With r2SCAN, we obtain for a freestanding 1.1 nm thick membrane with (100) surface orientation, made of CoSi (space group No. 198) (20 atomic layers, Co/Si termination on both surfaces, each cut 0.87 Å above the next Co/Si layer, ordered N adlayer on the top surface at 5.2 atoms/nm², T = 300 K, transport along the lower-conductance in-plane <100> direction) (remark: not checked against measurements; magnetic here, unlike the bulk, perhaps spuriously; functionals differ widely on its moments; the adsorbed layer is unstable against desorbing as molecules) a ballistic conductance per width (Fermi level shifted by -0.2 eV) of 3.33 G₀/nm, a ballistic conductance per width (Fermi level shifted by -0.1 eV) of 2.41 G₀/nm, a ballistic conductance per width (Fermi level shifted by +0.1 eV) of 2.99 G₀/nm and a ballistic conductance per width (Fermi level shifted by +0.2 eV) of 2.80 G₀/nm. With r2SCAN+rVV10, we obtain for the reaction Ta-N + H2 → Ta-H + H-N of one molecule with one Ta-N bond in Ta3N5 glass (reaction at one typical 2.15 Å bond, where the attacked Ta has 6 N ligands and the departing N binds 4 Ta at 77°, 103° and 163° to that bond) (remark: this method missed its lab check on reaction energies; a learned potential made the glass; the search is unsure in glasses with a metal; the attacked bond doesn't fully break) a free energy of reaction (each gas at 1 bar, 25 °C) of 1.25 eV, a free energy of reaction (each gas at 1 bar, 400 °C) of 1.77 eV and a free energy of reaction (each gas at 1 bar, 900 °C) of 2.48 eV. Calculations on the gas-phase addition WOCl4 + H2S → W(OH)(SH)Cl4 with ωB97X-D3(BJ) yield a H-S distance (broken bond, in the product) of 4.13 Å, a H-S Mayer bond order (broken bond, in the product) of 0.00, a W-S distance (new bond in the product) of 2.34 Å, a W-S Mayer bond order (new bond in the product) of 1.26, a H-O distance (new bond in the product) of 0.97 Å and a H-O Mayer bond order (new bond in the product) of 0.91. Calculations on the reaction O-H* + VCl4 → O-VCl3* + HCl (first ligand exchange) on SiO2(101) surface (α-cristobalite) bearing 4.9 OH/nm² as single silanols (periodic surface cell, 1.63 nm²) with HSE06-D3(BJ)//r2SCAN+rVV10 (remark: not checked against measurements) yield an adsorption energy before reaction (negative if bound) of -0.72 eV, a reaction energy (from the separated reactants to the separated products) of -0.17 eV, a reaction energy (from the separated reactants to the separated products, at the best site found) of -0.33 eV, a reaction energy (from the separated reactants to the adsorbed products, before desorption) of -0.48 eV and a desorption energy of the gaseous product of 0.31 eV.